DFT results

BEEF-vdW on rev-vdW-DF2 geometries run on clean rutile TiO2(110), ordered monolayer of the thiol C11H24OS (R-SH → RS* + H*, R = 11-hydroxyundecyl, H* on a surface anion) (remark: not checked against measurements; sensitive to the slab's thickness; a small difference, which magnifies errors; at one density or more, protons moved, so the layer isn't quite the equation's product) finished: ΔE_rxn per additional molecule for a coverage change from 2.61 to 3.49 nm⁻² (exothermic if negative) = -0.7 eV